otherwise H-terminated Si(001)-2×1, band of the Si-H stretch of SiH bonded to three Si (one mode per cell) at the reacting site after the step Si2H6(g) → Si2H5* + H* (at the two atoms of one dimer (bare Si and bare Si)), 2.4 nm² cell by GGA-PBEsol (remark: the product may have lower forms) => average bond length for the stretching mode 1.507 angstrom
reaction Al(CH3CH(CH2)CH3)3* → Al(CH3CH(CH2)CH3)2* + CH3CH(CH2)CH3* on Al-terminated θ-CuAl2(001) precovered with 2.7 CH3CH(CH2)CH3 per nm², 1.83 nm² cell by rev-vdW-DF2 (remark: this method missed its lab check on clean surfaces' barriers; the layer rearranges into a higher form than its reference, and a lower one may exist; the search may have missed a lower arrangement of the layer; no saddle, as the path falls straight to the products) => E_max of the proposed path vs. gas-phase reactant -0.99 eV
gas-phase dissociative ionization e⁻ + AlH(iBu) → AlH⁺ + iBu + 2 e⁻ by B2GP-PLYP-D3(BJ)//ωB97X-D3(BJ) (remark: not checked against measurements) => 0 K thermochemical limit for the reaction 9.91 eV
neutral I atom interacting with a neutral Hf atom in vacuum, lowest electronic state found, relative to the separate atoms by scalar-relativistic LDA (remark: not checked against measurements) => pair interaction energy at an interatomic distance of 0.9 Å 455.4 eV, pair interaction energy at an interatomic distance of 1 Å 292.0 eV
silicon carbide (P6_3mc, hexagonal), 4H polytype, in biaxial tension in (10-10), equal strains in the plane, free along its normal by HSE06 on r2SCAN geometries (remark: past the first instability in r2SCAN; on a coarse k-mesh that may miss the band edges) => E_g at σ_max(r2SCAN) 1.43 eV
titanium (P6_3/mmc, hexagonal), Si_i center by r²SCAN (remark: not checked against measurements) => Si defect formation energy (reference: elemental bulk Si) 0.83 eV
fully passivated Ge(100)-2×1 with one OH on each dimer atom along one side of the row and one H on each along the other, band of the twist of CH2 bonded to C and N (mixed with the rock of CH3 bonded to C; the lower in wavenumber of 2 such; 2 modes per cell) at the reacting site after the step O-H* + Hf(NEtMe)4 → O-Hf(NEtMe)3* + HNEtMe, 1.3 nm² cell by GGA-PBEsol (remark: the product may have lower forms) => intensity-weighted band center in the harmonic approximation 1230 cm⁻¹
wurtzite ZnO(0001) slab prefluorinated with 5.6 bridge-site F/nm² and then modified by substituting 2 F for each of 1.8 O/nm², reaction O(surface) + 2 HF(g) → 2 F(surface) + H2O(g), 1.08 nm² cell by r2SCAN+rVV10 (remark: not checked against measurements; a rebuilt layer, which a real surface needn't reach; the polar slab has an unscreened field) => ΔE_r averaged over coverage from 0 to this value -1.85 eV, mean differential reaction energy over the coverage step from 0.9 per nm² to this coverage -1.75 eV
Al(EtCp)I adsorbed on Al/Ni-terminated NiAl(110) by optB88-vdW//rev-vdW-DF2 (remark: the same calculation in rev-vdW-DF2 missed its lab check; some starts fell apart, so it may be short-lived) => ΔE_form (ref. Al(s), CH4(g), HI(g), H2(g)) 4.01 eV
C adatom defect in free-standing monolayer phosphorene by HSE (remark: the same atoms are lower as another defect; such values missed their lab check) => trap level E_t − E_v (+/0) -0.16 eV, trap depth E_c − E_t (+/0) 1.75 eV, vacuum-aligned ε(+1/0) -5.61 eV, trap level E_t − E_v (0/-) 1.09 eV, trap depth E_c − E_t (0/-) 0.50 eV, vacuum-aligned ε(0/-1) -4.36 eV
α-cristobalite SiO2 (101) with silanol number α_OH = 4.9 nm⁻² (single silanols), C atom (in C6H17N2OZr; bonded to 3 H and N; C-N 1.45 Å) of the adsorbed product of the step O-Zr(NEtMe)3* + H2O → O-Zr(NEtMe)2(OH)* + HNEtMe (earlier: Zr(NEtMe)4 binds at O-H and loses NEtMe as HNEtMe), coverage 0.61 per nm² by PBEsol ΔSCF on r2SCAN+rVV10 geometries (remark: not checked against measurements; the product may have lower forms) => C 1s binding energy shift relative to C bonded to 3 H and N in gas-phase TEMAZ 0.41 eV
rhodium (Fm-3m, cubic), intrinsic SF on (111), under 3% compressive strain along the plane's normal, counting the work against that constant stress by RPBE on r2SCAN geometries (remark: not checked against measurements) => fault energy per unit area 181 mJ/m²
bare Ru(0001), intact adsorbed BH3, coverage 0.99 per nm² by r2SCAN on r2SCAN+rVV10 geometries => surface work function in the presence of the adsorbate 4.87 eV
aqueous SiF3-OSi(OSiH3)3 + H3PO4 reaction (Si–O cleavage, SiO2 cluster model), 3 further explicit waters, etchant at 1 mol/L, associative path by LC-ωPBE-D3(BJ)/SMD//B3LYP-D4 (remark: this method missed its lab check) => ΔG of the reactant complex vs. separated reactants (25 °C) 21.0 kJ mol⁻¹, relative Gibbs energy of intermediate 1 (adduct, 25 °C, separated reactants = 0) 10.8 kJ mol⁻¹, Gibbs free energy of the second intermediate (adduct) relative to the separated reactants at 25 °C 35.1 kJ mol⁻¹, Gibbs energy ΔG of the Si–O bond-breaking transition state TS3 at 25 °C referenced to infinitely separated reactants 47.4 kJ mol⁻¹, free energy of the product complex with respect to the isolated reactants at 25 °C 21.3 kJ mol⁻¹
Zr (P63/mmc), Mo migration by the vacancy mechanism, on Zr's site, paired with a vacancy of Zr by RPBE on r2SCAN geometries (remark: the same calculation in r2SCAN missed its lab check on differences between solutes; a lower path may be missing) => activation energy for diffusion including vacancy formation, thermal equilibrium vacancies 2.49 eV, E_a for diffusion at constant c_v 0.43 eV
the reactant complex of the gas-phase insertion TaI5 + SiF2 → Ta(SiF2I)I4, singlet by ωB97X-D3(BJ) => r_Ta–I (bond cleaved in the reaction) 2.81 angstrom, Mayer bond order for the tantalum–iodine bond that undergoes cleavage in the reaction 0.77, Ta–Si distance (bond formed in the reaction) 3.45 angstrom, Ta-Si MBO (bond formed on reaction) 0.03, Si–I distance (bond formed in the reaction) 2.81 angstrom, Si-I MBO (bond formed on reaction) 0.53
2H-tungsten diselenide (P6_3/mmc, hexagonal), K_W center by HSE => most positive thermodynamically stable charge state 0.00 e, lowest stable charge state q -2 e
Mo(110) (clean) vs. a-SiO2 (4.1 OH nm⁻²), initial uptake of dicarbonyl(methylcyclopentadienyl)(nitrosyl)molybdenum with no inhibitor, precursor at 10 Pa by transition-state theory on optB88-vdW//r2SCAN+rVV10 (no better than guessing on published processes) (remark: r2SCAN+rVV10 missed its lab check on sticking probabilities; first steps on ideal surfaces, not a film's selectivity; one patch of a glass that a learned potential made; the slab has a lower form; this approach missed its lab check on selectivity; uptake on Mo(110) may be too high) => log10 of the ratio of the uptake rate on Mo(110) to that on SiO2 at 250 °C 9.9, log10 of the ratio of the uptake rate on Mo(110) to that on SiO2 at 350 °C 9.1
Ni2HfSb (P6_3/mmc, hexagonal), r2SCAN structure by HSE06 + Boltzmann transport with a constant mean free path (remark: the same calculation in r2SCAN missed its lab check; so anisotropic that a polycrystal's value can lie far from the mean) => apparent carrier concentration from the magnitude of the mean Hall coefficient at 295 K 1.81 ×10²² cm⁻³, μ_H/λ at 295 K (mean free path λ in nm) 2.21 cm²/(V s)
cobalt disilicide, close-packed A-step edge (square microfacet) on the (111) face, fluorite structure, unreconstructed, terrace ending in a whole Si-Co-Si layer, one layer high, from the vicinal (113) surface with terraces 5.4 Å wide, third lowest-energy edge termination in PBEsol at midway chemical potentials, whose least coordinated atom is Co with 4 neighbours, with 1 fewer Si atom per period than the crystal and its terraces would have by GGA-PBEsol => reduction in step energy per period due to relaxation 135 meV, total coordination deficit per step period relative to the terraces (r_cut = 2.76 Å) 2.67, period along the step edge 3.76 angstrom, height of the surface step 3.07 angstrom
amorphous InGaZnO4 (cooled at 270 K/ps), In atom (with a share of the trapped electrons; neighbours O at 2.06, 2.42 and 2.43 Å; nearest metal Zn at 3.14 Å; 2.84 Å from the defect) at interstitial H (charge -1; as a hydroxyl; nearest metals In at 2.6 Å, In at 2.7 Å, Ga at 2.8 Å, In at 2.8 Å and In at 3.0 Å) by LAK on r2SCAN geometries (remark: such values missed their lab check, which had only other elements; a learned potential made the glass; metals trap two of the electrons, and in HSE06 such forms are almost never as stable as charge +1; includes a lasting rearrangement of the glass) => ¹¹⁵In C_Q -545 MHz, EFG asymmetry parameter η 0.17
H interstitial in amorphous In-Ga-Zn-O (In:Ga:Zn = 10:1:1), mean over sites by HISS (remark: a learned potential made the glass; not checked against measurements; in r2SCAN it would probably ionise first at some sites) => lowest elementary-step migration energy of metal-bound H to another metal, charge -1 0.92 eV
lone zinc atom on a free-standing one-layer 1T-HfS2 membrane with two S vacancies, one in each face and as near each other as possible by HSE06+rVV10 on r2SCAN+rVV10 geometries (remark: the same calculation in r2SCAN+rVV10 missed its lab check) => E_ads at the most favorable site, referenced to the isolated atom, positive for binding 1.04 eV, transition-state energy relative to the isolated atom, for passage through the sheet -0.02 eV, energy at the most stable site relative to an adatom on the pristine sheet -0.85 eV, E_TS for penetration vs. adatom on the pristine sheet 0.17 eV
bis(bis(trimethylsilyl)amido)germanium adsorbed on bare Cu(111), coverage 0.67 per nm², intact by r2SCAN+rVV10 => closest bonding distance of adsorbate Ge to surface Cu 2.43 angstrom, largest adsorption-induced change in Ge-N bond length 0.024 angstrom, largest adsorption-induced change in Si-C bond length 0.016 angstrom, largest adsorption-induced change in Si-N bond length 0.012 angstrom